DFT results

monoclinic zirconium oxide, N interstitial defect, total magnetic moment 1 μB for q = +4 and 0 μB for q = +3, metastable configuration at q = +4; HSE06 (remark: one charge is never the lowest (negative U)); mass-weighted displacement ΔQ between the charge states (+4/+3): 2.56 amu^½ Å; largest displacement of an atom between the charge states (+4/+3): 0.14 Å
sinoite (disilicon dinitride oxide), Al–B defect pair (Al_Si–B_Si), charge +1, spin 3/2, about C1 symmetry, nucleus: Si with 1 O at 1.61 Å and 3 N at 1.69 to 1.78 Å, 1.78 Å from the atom with the most spin; DD-PBE0 on HSE06 geometries; net spin on the atom (in its Voronoi cell): -0.002 electrons
4H-carborundum, Ge–vacancy defect pair (Ge_Si–V_C), at the hexagonal Si site and the quasi-cubic C site, total magnetic moment 0 μB (charge 0) and 1 μB (charge -1), metastable state of charge -1; DD-r2SCAN (remark: from an extrapolated curve; such barriers missed their lab check, and real ones can be far lower); classical capture barrier from the configuration-coordinate curves (electron capture at charge 0): 0.02 eV; classical capture barrier from the configuration-coordinate curves (hole capture at charge -1): 2.48 eV
OH-terminated α-cristobalite SiO2(101) with 4.9 OH nm⁻² as single silanols, reaction O-SiH3* + MeOH → O-SiH2(OMe)* + H2 (co-reactant's ligand exchange; following O-H* + SiH3(NiPr2) → O-SiH3* + HNiPr2; the grafted Si is bonded to one O of the surface), 1.63 nm² supercell; HSE06-D3(BJ)//r2SCAN+rVV10; lowest unoccupied level of the slab (after the step, with any gaseous product gone, relative to vacuum): -1.07 eV
surface-fluorinated bixbyite In2O3(111) (F coverage: 3.4 atoms/nm²), reaction In* + THF(g) → In(THF)* at a top In atom (originally bonded to 3 O and 3 F), 1.78 nm² surface cell; rev-vdW-DF2//r2SCAN+rVV10 (remark: not checked against measurements; a state may be metastable); reaction energy of the ligand's uptake: -0.48 eV
cubic scandium trialuminide (Al3Sc) (space group Pm-3m), L1₂, equal biaxial tensile strain within (111), zero stress normal to the plane; PBEsol (remark: past the first instability in r2SCAN); mean in-plane true stress (at 24% biaxial strain): 13.9 GPa; mean in-plane true stress (at 26% biaxial strain): 13.2 GPa
amorphous In-Ga-Zn-O (In:Ga:Zn = 1:3:6), O atom (bonded to 1 Ga and 3 Zn; 3.96 Å from the defect) at an O vacancy holding one H (charge +1; as H on metal; the missing O was bonded to 1 Ga and 3 Zn; nearest metals Ga at 1.7 Å, Zn at 2.0 Å, Zn at 2.1 Å, Zn at 2.6 Å and Zn at 3.4 Å); r²SCAN (remark: such values missed their lab check; a learned potential made the glass; the sign means little, as η is near 1); quadrupole coupling C_Q of ¹⁷O: -2.74 MHz; field-gradient asymmetry η: 0.98
amorphous indium gallium oxide with an atomic In:Ga ratio of 1:5, Ga atom (bonded to 4 O; 3.37 Å from the defect) at interstitial H (charge +1; as a hydroxyl; nearest metals Ga at 2.4 Å, Ga at 2.5 Å, Ga at 2.6 Å, Ga at 3.0 Å and Ga at 3.4 Å); r²SCAN (remark: such values missed their lab check; a learned potential made the glass); quadrupole coupling C_Q of ⁷¹Ga: 21.3 MHz; field-gradient asymmetry η: 0.83
BaTiO3 in the perovskite structure with 1 Na and 1 F substituting for Ba and O, respectively, per 8 f.u., lowest-energy configuration found, zero stress, space group P1, pseudocubic axes with a ≤ b ≤ c; PBEsol (remark: the same calculation in r2SCAN+rVV10 missed its lab check; functionals give different space groups; the cell is polar, so this may be a frozen ferroelectric's response); soft-mode frequency along a: 49 cm-1; soft-mode frequency along b: 229 cm-1; soft-mode frequency along c: 154 cm-1; soft-mode share of the ionic permittivity along a: 0.85; soft-mode share of the ionic permittivity along b: 0.28; soft-mode share of the ionic permittivity along c: 0.10
α-Ga2O3 (R-3c) with 1.56 % of the Ga atoms substituted by Ti, i.e. 6.5×10²⁰ Ti per cm³, q = 0 dopants in a periodic supercell, undoped-host r2SCAN lattice parameters, 1 site symmetry, scalar-relativistic; LAK on r2SCAN geometries (remark: not checked against measurements; another form is close in energy, and other methods may prefer it); magnetic moment per dopant: 1 μB; magnetic moment on Ti: 0.88 μB; magnetic moment on Ti's neighbors: -0.01 μB
AlN(0001) (0.75 ML OH and 0.25 ML H2O filling the Al top sites) + 6.0 HCl adsorbed per nm², 1.00 nm² surface cell; RPBE//r2SCAN+rVV10 (remark: a rebuilt layer, which a real surface needn't reach; the polar slab has an unscreened field; the starting surface has a lower form); shift of the vacuum level from the unmodified surface (against the potential deep in the slab): 1.27 eV
wurtzite zinc(II) oxide (space group P63mc), Ag–vacancy defect pair (Ag_Zn–V_O), charge +2, spin 1/2, about Cs symmetry, nucleus: O with 3 Zn at 1.94 to 2.00 Å and 1 Ag at 2.04 Å, 2.04 Å from the atom with the most spin, mean of 2 alike; HSE06; isotropic ¹⁷O hyperfine coupling a: -18.4 MHz; axial ¹⁷O hyperfine coupling b (A∥ = a + 2b): -22.9 MHz; quadrupole coupling eQVzz/h of ¹⁷O: -2.26 MHz; field-gradient asymmetry η: 0.26; net spin on the atom (in its Voronoi cell): 0.135 electrons; net s spin on the atom (in its PAW sphere): 0.003 electrons